{"formula": "a-InGaZnO4 cooled at a rate of 3 × 10¹² K/s", "case": "Ga atom (with a share of the trapped electrons; neighbours O at 1.84, 1.93 and 2.00 Å; nearest metal Zn at 2.55 Å; 1.54 Å from the defect) at an O vacancy (charge 0; the missing O was bonded to 2 Ga and 2 Zn; nearest metals Ga at 1.5 Å, Zn at 1.8 Å, Zn at 1.9 Å, Ga at 2.4 Å and Zn at 3.5 Å)", "xc": "DFT (r2SCAN)", "remark": "not checked against measurements; a learned potential made the glass; with the core hole its sign may differ", "initial-state Ga 1s core-level binding energy shift relative to the Ga average in the defect-free film [eV]": 0.22, "initial-state Ga 1s core-level shift (CLS) from the same atom's binding energy in the pristine structure [eV]": 0.19}